Computed values

Crystal & Symmetry & Case & Method & Remark & Calculated band gap [eV] \\
\hline
In4Al2P3Sb3 & Cm & - & DFT-r2SCAN & - & 0.5 \\
Ga5Cd & #187 & - & DFT (LDA) & - & 0.0 \\
ZrPtS4 & P2/m & +2.4% uniaxial strain along [010], other dimensions held & HSE06@PBE & doubtful: the step to a band edge, which was taken from another method's bands, may not hold here & 1.2 \\
KRbAu2O4 & Amm2 & -1% biaxial strain in the (001) plane & DFT-r2SCAN & - & 1.8 \\